TaNi$_{3}$Pt$_{4}$ in I4/mmm, (114)-oriented surface, TaNi$_{3}$Pt$_{4}$-terminated, with TaNi$_{3}$Pt$_{4}$ beneath by r2SCAN -> work function 5.09 eV
Bi$_{6}$IrO$_{12}$ in R$\bar{3}$, (10$\bar{1}$1)-oriented surface, terminated by a half-occupied layer of BiO, with a half-occupied layer of O, a half-occupied layer of O, a half-occupied layer of BiO and BiO beneath by r2SCAN -> surface energy 0.56 J/m²
Sr$_{2}$YGaTe$_{5}$ in Cmc2$_{1}$, (010)-oriented surface, terminated by a half-occupied layer of Te, with Te beneath, from the bulk band edges by r2SCAN+rVV10 -> electron affinity 4.92 eV
sphalerite-type CdTe, Cl-As pair (Cl$_{\mathrm{Te}}$–As$_{\mathrm{Te}}$) by HSE06 -> net spin moment (charge 0) 0 μB
zinc-blende GaN in F$\bar{4}$3m, N self-interstitial by r2SCAN with HSE06 band edges -> zero phonon line (hole capture at charge 0) 2.36 eV, relaxation energy (hole capture at charge 0) 1.31 eV, emission peak if radiative (hole capture at charge 0) 1.04 eV, emission width at 300 K (hole capture at charge 0) 0.77 eV
Na$_{3}$Sn$_{2}$ClF$_{6}$ in R$\bar{3}$c, Na vacancy, site 12c at 0 0 0.18 by r2SCAN with HSE06 band edges -> zero phonon line (electron capture at charge 0) 2.57 eV, relaxation energy (electron capture at charge 0) 1.73 eV, mean phonon energy (electron capture at charge 0) 35 meV, lower bound on the Huang Rhys factor (electron capture at charge 0) 50.0, classical barrier to nonradiative capture (electron capture at charge 0) 0.10 eV, emission peak if radiative (electron capture at charge 0) 0.83 eV
BaSb$_{2}$Xe$_{5}$F$_{22}$ in Fmmm, (010)-oriented surface, F-terminated, with 4 F beneath, from the bulk band edges by r2SCAN -> ionization potential 9.71 eV
ScI$_{3}$ in R$\bar{3}$, F at the I position, in the growth that favours it most by r2SCAN+rVV10 with HSE06 band edges -> formation energy with Fermi level in mid gap 0.51 eV
CuNb3O8 in P21/c, Nb vacancy, site 4e at 0.25 0.75 0.42, in the growth that favours it most by r2SCAN with HSE06 band edges (remark: further charges may be stable) -> formation energy with Fermi level at valence band top (charge -3) 2.83 eV, formation energy with Fermi level at valence band top (charge -4) 3.15 eV, formation energy with Fermi level at valence band top (charge -5) 4.24 eV
ZrOTe in P4/nmm, F at the Te position, in the growth that favours it most by r2SCAN+rVV10 with HSE06 band edges (remark: further charges may be stable) -> formation energy with Fermi level in mid gap 0.69 eV
melilite-type Sr$_{2}$MgGe$_{2}$O$_{7}$, (001)-oriented surface, terminated by 2 Sr, with 2 O beneath by r2SCAN -> surface energy 1.05 J/m²
Y$_{2}$Zr$_{3}$Zn$_{2}$ in R3m, (10$\bar{1}$1)-oriented surface, terminated by a half-occupied layer of Zr, with Y beneath and, on the other side, terminated by a half-occupied layer of Zr, with Zn and Y beneath by r2SCAN -> mean surface energy 1.57 J/m², mean tensile surface stress averaged over directions 1.5 N/m
ErCuGe in P6$_{3}$mc, (10$\bar{1}$2)-oriented surface, Cu-terminated, with Ge and 2 Er beneath by r2SCAN -> work function 3.64 eV
anatase (TiO$_{2}$), Nb-Mg pair (Nb$_{\mathrm{Ti}}$–Mg$_{\mathrm{Ti}}$) by HSE06 -> binding energy (positive if they attract) (Mg_Ti(-2) + Nb_Ti(+1) → Mg_Ti–Nb_Ti(-1)) 0.22 eV
Ni5O8 in C2/m, (100) surface, ending in Ni over 4 O, from the bulk band edges by HSE06 -> electron affinity 4.54 eV
Be in P6$_{3}$/mmc, (10$\bar{1}$0)-oriented surface, Be-terminated, with Be beneath by r2SCAN -> tensile surface stress averaged over directions 0.1 N/m
Li8Nb2O9 in P-1, N on O's site, site 2i at 0.1 0.38 0.66 by r2SCAN with HSE06 band edges (remark: further charges may be stable) -> zero phonon line (electron capture at charge 0) 2.94 eV, relaxation energy (electron capture at charge 0) 1.30 eV, mean phonon energy (electron capture at charge 0) 67 meV, lower bound on the Huang Rhys factor (electron capture at charge 0) 19.4, classical barrier to nonradiative capture (electron capture at charge 0) 0.52 eV, emission peak if radiative (electron capture at charge 0) 1.64 eV
BeTe0.754Se0.246 in F-43m, random alloy by HSE06 -> calculated band gap 2.74 eV
InGa$_{3}$N$_{4}$ in P3m1, Mg at the In position by r2SCAN with HSE06 band edges (remark: further charges may be stable) -> unpaired electrons (charge 0) 1, unpaired electrons (charge -1) 0.00
Cd$_{3}$ZnSe$_{4}$ in P$\bar{4}$3m, Se-on-Zn antisite, in the growth that favours it most by r2SCAN+rVV10 with HSE06 band edges (remark: further charges may be stable) -> formation energy with Fermi level at valence band top (charge +2) 0.89 eV, formation energy with Fermi level at valence band top (charge +1) 1.08 eV, formation energy with Fermi level at valence band top (charge 0) 1.55 eV, formation energy with Fermi level at valence band top (charge -1) 3.13 eV, formation energy with Fermi level at valence band top (charge -2) 4.66 eV
Al$_{7}$BN$_{8}$ in Cm, Sn at the Al position, site 4b at 0.34 0.24 0.17 by r2SCAN with HSE06 band edges -> transition level above valence band (+1/0) 3.88 eV, transition level below conduction band (+1/0) 1.20 eV, transition level above valence band (0/-1) 4.06 eV, transition level below conduction band (0/-1) 1.03 eV
GeSbTe3 in R-3, (10-14) surface, ending in Te over Ge, from the bulk band edges by HSE06 -> electron affinity 4.57 eV
Sb$_{3}$AsSe$_{6}$ in P2$_{1}$/m, (10$\bar{1}$)-oriented surface, Se-terminated, with Sb beneath, from the bulk band edges by r2SCAN+rVV10 -> ionization potential 5.02 eV
TlCd(NO$_{2}$)$_{3}$ in R3, Cd self-interstitial by r2SCAN with HSE06 band edges (remark: further charges may be stable) -> unpaired electrons (charge +2) 0.00, unpaired electrons (charge +1) 1, unpaired electrons (charge 0) 0.00